Calculated properties

Compound & Case & Theory & Remark & Enthalpic barrier at 298 K from infinitely separated reactants along the singlet reaction path [kJ/mol] \\
\hline
gas-phase ligand exchange Rh(Me-amd)(CO)2 + SiH2Cl2 → RhCl(CO)2 + SiH2ClN(C(CH3)(NCH3))(CH3) & Me-amd: N,N'-dimethylacetamidinate & PW6B95-D3(BJ)//ωB97X-D3(BJ) & not checked against measurements; the saddle lies below the separated products; a lower saddle may exist & 22.4 \\